According to DFT-r2SCAN, tetragonal Ca2YZn2 (space group P4/mbm) has a width of the hyperbolic region of 0.00 eV and a mean interband ε″ (800–2500 nm) of 38. According to DFT-r2SCAN, wurtz-kesterite Li2CoSnS4 has a conduction-band density-of-states effective mass of 2.8 m_0, a conduction band effective density of states N_c at room temperature of 1.2e+20 per cm³, a gap to the next-higher conduction band in the same spin channel of 0.10 eV, an effective hole mass of 7.2 m_0, a density of states effective mass of holes of 5.7 m_0 and an effective DOS N_v (T = 300 K) of 3.4e+20 per cm³. At the DFT-r2SCAN level, the 193Ir Mössbauer spectrum of Sr3Ir2Ga4 (space group C2/m) shows an Ir isomer shift δ (vs. Ir metal) of 0.47 mm/s. At the DFT-r2SCAN level, Sc2Rh3Au3 (space group Pmmm) shows an EFG tensor eigenvalue V_zz for Sc of 0.44 ×10²¹ V/m², a Sc-site field-gradient asymmetry parameter of 0.01, a magnitude of the Sc quadrupole coupling constant of 2.36 MHz and a frequency of the uppermost Sc NQR line of 0.506 MHz. At the r²SCAN+rVV10 level, rock-salt cesium bromide (space group Fm-3m) shows a bulk modulus of 14 GPa. In the lab, CsBr (CsCl structure, Pm-3m) shows a bulk modulus of 15.93 GPa (298 K, from single-crystal elastic constants). At the DFT-r2SCAN level, tetragonal Mg2CrPd9 (space group P4/mmm) shows a max. atomic-sphere spin moment m_s of 3.40 μ_B. According to DFT-r2SCAN, cubic Ra2LuSbO6 (space group Fm-3m) has a formation enthalpy of -2.9 eV/atom. At the DFT-HSE06 level, orthorhombic Sr2ZnAs2 (space group Cmc21) shows a theoretical electronic band gap of 1.2 eV. At the DFT-r2SCAN level, orthorhombic Ba2Ni2CuN2 (space group Cmce) shows a formation enthalpy of -0.5 eV/atom. According to r²SCAN+rVV10, Na4CaSi2Te6 (space group C2) has a n(Si 3p) per atom summed over filled states of 2.5, a n(Te 5s) per atom summed over filled states of 1.8, a normalized first moment of the occupied Te 5s projected density of states about the VBM of -10.10 eV, a n(Te 5p) per atom summed over filled states of 4.8 and a normalized first moment of the occupied Te 5p projected density of states about the VBM of -1.43 eV. At the r²SCAN+rVV10 level, cubic Cs2AgAuCl6 (space group Fm-3m) shows an intensity reflection coefficient at 450 nm of 4 %, an intensity reflection coefficient at 550 nm of 9 %, an intensity reflection coefficient at 633 nm of 22 % and an intensity reflection coefficient at 650 nm of 24 %. According to DFT-r2SCAN, tetragonal Y2ScZnN (space group P4/mmm) has a n(N 2p) per atom summed over filled states of 4.2 and a centre of gravity of the occupied N 2p states with respect to the Fermi energy of -4.04 eV. At the DFT-r2SCAN level, hexagonal TiAuIn (space group P63/mmc) shows an abs. cross section per particle volume (small sphere in water, 400–700 nm) of 14 μm²/μm³ and an abs. cross section per particle volume (small sphere in water, 700–1350 nm) of 4.9 μm²/μm³. According to DFT-r2SCAN, orthorhombic BiGa2IrO8 (space group Cmmm) has a bulk modulus of 202 GPa. According to DFT-r2SCAN, monoclinic Na4PuO4 (space group C2/m) has a net magnetic moment μ of 0.0 μB/atom. At the r²SCAN+rVV10 level, CsMgSbS3 (space group P21/m) shows a n(Cs 5p) per atom summed over filled states of 6.0, a normalized first moment of the occupied Cs 5p projected density of states about the VBM of -7.91 eV, a n(Sb 5s) per atom summed over filled states of 1.9, a normalized first moment of the occupied Sb 5s projected density of states about the VBM of -7.69 eV, a n(Sb 5p) per atom summed over filled states of 2.3 and a n(S 3p) per atom summed over filled states of 5.0.